Computed values

With r²SCAN, we obtain for tetragonal YNbO4 (I41/a) a formation energy of -3.5 eV per atom.
Calculations on the cesium nickel sulfide Cs₂Ni₃S₄ (Fmmm, No. 69) with r²SCAN (remark: without LO-TO splitting) yield a highest zone-center phonon frequency of 375 cm⁻¹.
With optB86b-vdW, we obtain for BrCl₂Zr (Cmcm, No. 63) a formation energy of -1.8 eV per atom.
With r2SCAN+rVV10, we obtain for Lu7Ru2Te2 (Imm2) a formation energy of -0.8 eV per atom.
Calculations on the potassium lithium cadmium oxide KLiCd₃O₄ (Cm, No. 8) with HSE06 yield a formation energy of -1.2 eV per atom.
Calculations on the iron copper phosphide FeCu₂P₂ (C2/m, No. 12) with r²SCAN yield a largest atomic moment of 2.85 μB, a magnetisation of 0.00 T, a size of the spin polarisation at Fermi level of 0.0 % and a lead of parallel spins over the best other order of -94 meV per magnetic atom.
With r2SCAN+rVV10, for the best-conducting or the mean polarisation, we obtain for the barium antimonide BaSb₈ (P4/mmm, No. 123) an energy of the lowest plasmon for the best-conducting or the mean polarisation of 5.46 eV.
Calculations on the potassium mercury tin fluoride KHgSnF₆ (P1, No. 1) with r2SCAN, of the electrons alone, at long wavelengths yield a refractive index of 1.512 and a birefringence of 0.118.